Task: estimate the transition-state theory on optB88-vdW//r²SCAN+rVV10 result for the reaction [C2H3O2]* + Ru(dmbd)(CO)3 → [C2H3O2]Ru(dmbd)(CO)2* + CO (Ru(dmbd)(CO)3 = tricarbonyl(2,3-dimethylbutadiene)ruthenium) at a full inhibitor layer of acetic acid (bound by AcOH + OH* → C2H3O2* + H2O; 3.4 per nm²) on OH-terminated amorphous SiO₂ (4.1 OH nm⁻²) (1.45 nm² cell, gas at 10 Pa) (remark: not checked against measurements; an unconfirmed saddle; one patch of a glass that a learned potential made; the slab has a lower form; with estimated vibrations).
Answer: activation energy for reaction out of the adsorbed state from the Arrhenius equation at 250 °C 1.59 eV, log10(k/s⁻¹) from the adsorbed state at 250 °C -1.2, log10 of the reverse rate constant in s⁻¹ at 250 °C 9.0 and log10 of the reactive uptake coefficient at 250 °C -11.5